{"formula": "TiN(111), with a full layer of O in the places of the next N, and H on one O in three", "case": "reaction CoCp(CO)2 → Co(C5H5)(CO)* + CO (CoCp(CO)2 = dicarbonyl(cyclopentadienyl)cobalt), 0.93 nm² cell", "xc": "r²SCAN+rVV10", "Co-O distance of the bond formed in the reaction, in the product geometry [Å]": 1.96}